DFT results

the reaction C2H4* → 2 CH2* on Mo(110); optB88-vdW//rev-vdW-DF2 (remark: the same calculation in rev-vdW-DF2 missed its lab check); activation energy from the adsorbed reactant 0.89 eV; apparent activation barrier, referenced to the gas-phase reactant -0.77 eV
reaction Ru(cymene)(tmm)* → Ru(CH2C(CH)CH2)(cymene)* + H* on Ru(0001) precovered with 5.0 H per nm², 1.59 nm² cell, cymene: p-cymene, tmm: trimethylenemethane; r²SCAN+rVV10//rev-vdW-DF2 (remark: the same calculation in rev-vdW-DF2 missed its lab check on clean surfaces' barriers; the search may have missed a lower arrangement of the layer); activation energy from the adsorbed reactant 0.78 eV